DFT results

Calculations on ZrTaNbN (space group P4/nmm) with vdW-DF-cx yield a DOS within ~0.4 eV of E_F of 0.673 states/eV per atom.